Simulation summary

Calculations on the SiH(a) → H(a) + Si(a) dissociation step on the Rh(100) facet with RPBE//rev-vdW-DF2 (remark: not checked against measurements) yield a Δ$_{r}$E for separately adsorbed species of -0.12 eV.
Calculations on gas-phase CH$_{3}$OH activation by IrCl(CO)$_{3}$ through oxidative addition to yield IrH(CH$_{3}$O)Cl(CO)$_{3}$ with transition-state theory with Eckart tunneling on ωB97M-V//ωB97X-D3(BJ) (remark: this method missed its lab check on rates; may be far slower at low pressure) yield a log10 of the reaction efficiency k/k$_{coll}$ at 100 °C in the high-pressure limit of -27.4, a log10 of the reaction efficiency k/k$_{coll}$ at 200 °C in the high-pressure limit of -22.8, a log10 of the reaction efficiency k/k$_{coll}$ at 300 °C in the high-pressure limit of -19.6 and a log10 of the reaction efficiency k/k$_{coll}$ at 400 °C in the high-pressure limit of -17.4.
With r2SCAN, we obtain for an N vacancy near the interface of SiO2 on Si3N4 (model 2) (0.0 Å deep in a-Si$_{3}$N$_{4}$, measured from interface 1) (remark: one site in one model; the glass itself may hold the carrier; its rebonding leaves an atom further out short of a bond; the same calculation in HSE06 missed its lab check) a trap energy E$_{T}$ − E$_{V}$ for the +1/0 transition, with respect to the a-Si$_{3}$N$_{4}$ valence band of 0.77 eV.
With LAK on r2SCAN geometries, we obtain for an O atom (bonded to 2 Ga and 2 Zn; 3.14 Å from the defect) at an O vacancy with one H 2.5 Å away (charge -1; as H on metal; the missing O was bonded to 1 Ga and 2 Zn; the metals nearest to the vacant site are Ga at 1.6 Å, Zn at 1.7 Å, Zn at 2.2 Å, Ga at 2.9 Å and Ga at 3.3 Å) in amorphous oxide of Ga and Zn in the atomic ratio 1:1 (remark: such values missed their lab check; a learned potential made the glass; metals trap two of the electrons; the sign means little, as η is near 1) a C_Q(¹⁷O) of 2.85 MHz.
Calculations on HF-induced splitting of Si(GeH$_{3}$)(OH)F-GeH$_{3}$ (SiGe model cluster) at its Si–Ge bond under aqueous conditions (extra explicit waters: 3, etchant: 1 M, mechanism: associative) with PBE0-D3(BJ)/SMD//B3LYP-D4 (remark: this method missed its lab check; in ωB97M-V/SMD it lies below a neighboring minimum, so is no barrier from that side) yield a free energy of the third transition state (2 hydrogen transfers) relative to the isolated reactants at 25 °C of 36.5 kJ mol⁻¹.
With HSE06, we obtain for interstitial O near the interface of GeO2 on Ge(001) (5.2 Å into the amorphous GeO2 from interface 1, bonded to 1 Ge + 1 O at charge 0, bonded to 2 Ge at charge -2, Fermi level at the VBM of Ge, against O2 molecules) (remark: one site in one model; the defect moves or rebonds away from this site; its depth differs with its charge; not checked against measurements) a ΔE$_{f}$, charge state -2 of 1.43 eV.
Calculations on cyclo[C(CH$_{3}$)CH(O)CHCHCH]* dissociating to (MeCp)* + O* on iridium(100) with rev-vdW-DF2 (remark: this method missed its lab check) yield an activation energy from the adsorbed reactant of 0.62 eV.
With PBEsol, we obtain for antisite disorder in Co$_{2}$Si (Pnma) (long-range order parameter S = 0.74 (S = 1 fully ordered, S = 0 fully random), ferromagnetic starting moments) a ρ of 7.75 g/cm^3 and a (V − V$_{perfect}$)/V$_{perfect}$ at equal number of lattice sites (uncertainty ≥ 0.5 pp) of 2.0 %.
With r2SCAN ΔSCF, we obtain for a Zn atom (neighbours O at 1.94, 1.98 and 2.08 Å; H at 1.66 Å; nearest metal Zn at 2.68 Å; 1.66 Å from the defect) at an O vacancy holding one H (charge +1; as H on metal; the missing O was bonded to 1 In and 2 Zn; nearest metals Zn at 1.9 Å, Zn at 1.9 Å, In at 2.8 Å, Ga at 3.2 Å and Ga at 3.4 Å) in amorphous mixed oxide of indium, gallium and zinc in the atomic proportions 1:1:2 (remark: not checked against measurements; a learned potential made the glass; without the cell's charged background, about 0.2 eV higher per unit of positive charge) a Zn 2p core-level binding energy shift relative to the Zn average in the defect-free film of 0.56 eV.
Calculations on a Cl atom (bonded to 3 W of the surface) of reacted SiCl2 (split into ClSi (on W) and Cl (on W)) on bare W(110) (coverage 0.88 per nm²) with RPBE ΔSCF on r2SCAN+rVV10 geometries (remark: its lab check passed, but had no case like this; other products may be lower) yield a Cl 2p3/2 core-level binding energy (CLBE, Fermi-level reference, aligned to one measured peak) of 199.62 eV.
Calculations on an O vacancy with added H and F near the interface of SiO2 on Si0.75Ge0.25(001) strained to Si (0.3 Å from interface 1 on the Si$_{0.75}$Ge$_{0.25}$ side) with HSE06 (remark: one site in one model) yield a net spin moment of the cell at charge +1 of 1 μ_B and a highest Hirshfeld atomic spin density, on Ge, q = +1 of 0.35 μ_B.
Calculations on the aqueous conversion of [Y(NH2O)(H2O)6]²⁺ (distorted dodecahedral, singlet, ligand bound by 1 O on N and 1 amine N) to [Y(NH2OH)(OH)(H2O)5]²⁺ (capped octahedral, singlet, ligand bound by 1 O on N, protonated at amine N) (balanced by liquid water; ligand, in any protonation state: hydroxylamine) with r2SCAN-D4/SMD//B3LYP-D4 with no outer waters (remark: not checked against measurements) yield a standard free energy change ΔG° at 25 °C of 3.8 kJ mol⁻¹.
Calculations on an O atom (bonded to 1 Ga and 3 Zn; 2.82 Å from the defect) at an O vacancy with one H 2.6 Å away (charge -1; as H on metal; the missing O was bonded to 1 Ga and 2 Zn; the metals nearest to the vacant site are Zn at 1.4 Å, Zn at 1.5 Å, Zn at 1.8 Å, Ga at 2.5 Å and Zn at 2.9 Å) in amorphous oxide of Ga and Zn in the atomic ratio 1:5 with HSE06 on r2SCAN geometries (remark: such values missed their lab check; a learned potential made the glass; it may ionize in a larger cell; metals trap two of the electrons, and in HSE06 such forms are almost never as stable as charge +1) yield a C_Q(¹⁷O) of -2.43 MHz.
Calculations on the band of the N-C stretch of CH2 bonded to C and N (mixed with the N-C stretch of CH3 bonded to N; the higher in wavenumber of 2 such; one mode per cell) at the reacting site after the step O-H* + Hf(NEtMe)4 → O-Hf(NEtMe)3* + HNEtMe on Q³ α-cristobalite SiO$_{2}$(101) surface (4.9 SiOH nm⁻²) (simulation cell of 1.6 nm²) with r2SCAN+rVV10 (remark: such values missed their lab check in r2SCAN+rVV10; the product may have lower forms) yield a ν̃_harm of 1172 cm⁻¹.
With DD-r2SCAN, we obtain for Cr$_\text{Zn}$ in cubic ZnS (spin state with total moment 3 μB for defect charge +1 and 4 μB for defect charge 0) (remark: such barriers missed their lab check, and real ones can be far lower) a Marcus barrier height for hole trapping at the defect with charge 0 of 0.18 eV.
Calculations on Pd$_\text{C}$ in C (Fd-3m) (spin state with total moment 1 μB for defect charge +1 and 2 μB for defect charge 0) with r2SCAN (remark: the spin is unsure; such values missed their lab check) yield an E(q = +1, R$_{eq}$ of q = 0) − E(q = +1, R$_{eq}$ of q = +1) of 0.21 eV, a S (q = +1, from the q = 0 geometry) of 6.4, an accepting-mode phonon energy ħΩ for charge state +1, along the +1/0 configuration coordinate of 33 meV, an E(q = 0, R$_{eq}$ of q = +1) − E(q = 0, R$_{eq}$ of q = 0) of 0.20 eV, a S (q = 0, from the q = +1 geometry) of 6.0 and an accepting-mode phonon energy ħΩ for charge state 0, along the +1/0 configuration coordinate of 33 meV.
With LDA, we obtain for polar orthorhombic (Pca21) Hf0.75Zr0.25O2 with Ge on 3.12% of the cation sites (stress-free, one quasi-random Hf23Zr8GeO64 cell) (remark: not checked against measurements) a mean high-frequency relative permittivity of 5.23.
With DD-r2SCAN, we obtain for the Mg$_\text{Hf}$-Va$_\text{O}$ complex in ordered Hf$_{0.5}$Zr$_{0.5}$O$_{2}$ (Pc) (at an O site coordinated by 2 Hf and 1 Zr (mean distance 2.11 Å), magnetic moment 0 μB in charge state +2 and 1 μB in charge state +1) (remark: one charge is never the lowest (negative U); one vibration describes it poorly; such values missed their lab check) an accepting-mode phonon energy ħΩ for charge state +2, along the +2/+1 configuration coordinate of 65 meV and an accepting-mode phonon energy ħΩ for charge state +1, along the +2/+1 configuration coordinate of 29 meV.
Calculations on an As dangling bond (back-bonded to two Ga) near the Al$_{2}$O$_{3}$/As-terminated GaAs(001) interface (0.7 Å into the GaAs from interface 1, the upper As-terminated (001) face of GaAs against Al2O3, total charge 0, reaction: among the atoms of As-H + HF, a step that breaks As-H and F-H and forms As-As and H-H) with r2SCAN+rVV10 (remark: one path at one site in one model; a more direct path may be much lower; a doubtful saddle; no saddle lies above both ends; not checked against measurements) yield an E$_{a}$,rev of 1.36 eV.
With PBEsol on HSE06 geometries, we obtain for Pd$_\text{Zr}$ in monoclinic ZrO$_{2}$ (P2$_{1}$/c) (charge +1, spin 1/2, about C1 symmetry, nucleus: Zr with 7 O at 2.05 to 2.36 Å, 2.36 Å from the atom with the most spin) (remark: hardly checked against measurements for such a metal; a lower, rearranged state exists; the isotropic part lacks core polarization) a Zr-91 spin-dipolar hyperfine constant A$_{dip}$ (A∥ = A$_{iso}$ + 2A_dip) of 0.22 MHz.
Calculations on cleavage through a sheet of S on Mo sites in the (100) plane of Mo (Im-3m) (Γ_S = 2.52 nm⁻² (1 per 4 primitive 2D cells), cell charge q = 0, cleaved between atomic planes spaced by 1.58 Å) with r2SCAN+rVV10 on r2SCAN geometries (remark: not checked against measurements; r2SCAN probably overstates the clean faces' magnetism) yield an ideal work of separation to form two relaxed surfaces of 6.23 J/m^2.
Calculations on a C atom (in C6H14NSi; bonded to H, N and 2 C; one of 2 alike) of reacted SiH3(NiPr2) (split into C6H14NSi (on Pd) and 3 × H (on Pd)) on adsorbate-free Pd(111) (adsorption density 0.95 nm⁻²) with PBEsol ΔSCF on r2SCAN+rVV10 geometries (remark: its lab check passed, but had no case like this; other products may be lower; the hole is probably overscreened in this small cell; a charge-transfer final state, so the main line may lie higher) yield a C 1s core-level binding energy (CLBE, Fermi-level reference, aligned to one measured peak) of 285.82 eV.
With transition-state theory on RPBE with PBEsol's prefactor, we obtain for a single Pd adatom at an A step (with a square microfacet) of Ru(0001) (remark: the same calculation in r2SCAN+rVV10 missed its lab check on barriers; the prefactor is assumed, and may be tenfold off) a step-down rate per path via exchange with a step-edge atom at 25 °C of 3.5e-05 s⁻¹, a step-down rate per path via exchange with a step-edge atom at 100 °C of 0.082 s⁻¹, a step-down rate per path via exchange with a step-edge atom at 250 °C of 570 s⁻¹ and a step-down rate per path via exchange with a step-edge atom at 400 °C of 77000 s⁻¹.
With LDA on r2SCAN+rVV10 geometries, we obtain for a short-circuited Pt(001)/BaTiO$_{3}$(001)/Pt(001) capacitor with a tetragonal P4mm film (17 cation planes thick, ending in BaO, fcc Pt strained to fit the film, abrupt single-domain model, with La in place of all the outermost cations at its top interface, polarized away from the top interface, reached by spontaneous reversal from the opposite polarity) (remark: not checked against measurements) a shift of the top interface's electron barrier from the stoichiometric interface's (with the stoichiometric capacitor polarized the opposite way) of 0.03 eV.